[r²SCAN+rVV10] polar Pca2₁ ZrO2 containing Mg on 3.12% of cation sites together with compensating O-site vacancies on 1.56% of O sites, (001) film at -2% biaxial strain, one quasi-random Zr31MgO63 cell: effective number of nearest neighbors of Mg = 5.7, mean bond distance of Mg to its bonded neighbours = 2.096 Å, effective number of nearest neighbors of Zr = 6.7, mean bond distance of Zr to its bonded neighbours = 2.128 Å, effective number of nearest neighbors of O = 3.4, mean bond distance of O to its bonded neighbours = 2.125 Å